compound, space group, case, method, result
Ruddlesden-Popper Ba2ZrO4, I4/mmm, +1% uniaxial deformation along [100], PET-MAD-S 1.6 (machine-learned potential), elastic strain energy 0.971 meV per atom; uniaxial stress (tension positive) 1.851 GPa
ordered Sc0.75Ga0.25N, Pmmm, "biaxial ε_∥ = +1.6%, (010) plane", PET-OMat-S (machine-learned potential), elastic strain energy 6.489 meV per atom; avg. in-plane stress (+ = tension) 5.629 GPa
stannite Cu2CdSnSe4, I-42m, "biaxial ε_∥ = -3.6%, (100) plane", DFT-PBEsol, elastic strain energy 12.21 meV per atom; avg. in-plane stress (+ = tension) -2.305 GPa
ordered As2Se1.5Te1.5, Cm, "biaxial ε_∥ = -3%, (100) plane", r2SCAN+D3(BJ), elastic strain energy 16.57 meV per atom; avg. in-plane stress (+ = tension) -3.637 GPa
Fr2AgGaF6, Fm-3m, "biaxial ε_∥ = +1.5%, (111) plane", DFT (r2SCAN), elastic strain energy 1.790 meV per atom; avg. in-plane stress (+ = tension) 1.069 GPa
rhombohedral BaTiO3, -, "biaxial ε_∥ = +3%, (10-10) plane", vdW-DF-C09, elastic strain energy 16.74 meV per atom; avg. in-plane stress (+ = tension) 6.466 GPa
Sc2InN3, Immm, +2% uniaxial strain along [100], MS0, elastic strain energy 4.786 meV per atom; uniaxial stress (tension positive) 6.998 GPa
LiLa2CuO2S2, P-4m2, "biaxial ε_∥ = -0.8%, (100) plane", SevenNet-0 (machine-learned potential), elastic strain energy 0.976 meV per atom; avg. in-plane stress (+ = tension) -1.139 GPa
TlSiS3, P-31m, "+1.5% (0001) biaxial strain, out-of-plane dimension fixed", r2SCAN+D3(BJ), elastic strain energy 4.237 meV per atom; avg. in-plane stress (+ = tension) 1.928 GPa
InGa2Al3As6, P3m1, "biaxial ε_∥ = +3%, (0001) plane", DFT (r2SCAN), elastic strain energy 20.53 meV per atom; avg. in-plane stress (+ = tension) 4.386 GPa
GaAl2N3, I-4m2, -3% uniaxial deformation along [001], DFT-PBEsol, elastic strain energy 4.802 meV per atom; uniaxial stress (tension positive) -4.478 GPa
SrAl4O7, C2/c, -1% biaxial strain in the (001) plane, SCAN+rVV10, elastic strain energy 1.993 meV per atom; avg. in-plane stress (+ = tension) -2.335 GPa
Hg2Cd2Se3Te, Pm, +0.75% biaxial strain in the (100) plane, DFT-PBEsol, elastic strain energy 0.826 meV per atom; avg. in-plane stress (+ = tension) 0.587 GPa
Ca2Co4B4ON, Cmmm, -1.2% uniaxial strain along [100], CHGNet 0.3.0 (machine-learned potential), elastic strain energy 0.659 meV per atom; uniaxial stress (tension positive) -1.620 GPa
MgCu4Sn, F-43m, -2% biaxial strain in the (001) plane, PET-OMAD-S (machine-learned potential), elastic strain energy 6.202 meV per atom; avg. in-plane stress (+ = tension) -3.659 GPa
BiGaO3, Pcca, -0.75% biaxial strain in the (010) plane, DFT-PBEsol, elastic strain energy 0.587 meV per atom; avg. in-plane stress (+ = tension) -0.921 GPa
CsRb2MgBr5, Immm, "biaxial ε_∥ = +0.75%, (100) plane", r2SCAN+D3(BJ), elastic strain energy 0.514 meV per atom; avg. in-plane stress (+ = tension) 0.294 GPa
KAuC2, P4_2/mmc, "biaxial ε_∥ = +2.4%, (001) plane", DFT-PBEsol, elastic strain energy 18.94 meV per atom; avg. in-plane stress (+ = tension) 4.926 GPa
baddeleyite TiO2, -, shear strain of +1.5% between the [100] and [010] directions, DFT (r2SCAN), elastic strain energy 0.837 meV per atom; shear stress 1.872 GPa
CdHgSTe, Cm, shear strain of +2.4% between the [010] and [001] directions, DFT-PBEsol, elastic strain energy 0.837 meV per atom; shear stress 0.379 GPa
Cu2SiS3, Imm2, "biaxial ε_∥ = -2.25%, (010) plane", r2SCAN+rVV10, elastic strain energy 9.394 meV per atom; avg. in-plane stress (+ = tension) -3.957 GPa
InAl2BN4, P-42m, "biaxial ε_∥ = +1%, (001) plane", PBEsol+D3(BJ), elastic strain energy 2.016 meV per atom; avg. in-plane stress (+ = tension) 3.111 GPa
MgCdSTe, P3m1, +0.5% uniaxial deformation along [0001], DFT (r2SCAN), elastic strain energy 0.134 meV per atom; uniaxial stress (tension positive) 0.294 GPa
ordered Cd0.6Hg0.4S, R3m, -1% uniaxial deformation along [0001], r2SCAN+D3(BJ), elastic strain energy 0.492 meV per atom; uniaxial stress (tension positive) -0.618 GPa